a free-standing (0001) film of 7 cation layers cut from wurtzite (P63mc) ZnO, 2×2 cell, with 2 × (OH⁻ added on the positive face and H⁺ added on the negative face), doped with 1 Mg for Zn per 36 Å² cell, dopants in the outermost cation layer at the polarization's positive face by r²SCAN+rVV10 (remark: this method missed its lab check) → ΔE_seg from the slab center, negative if favorable -0.282 eV per Mg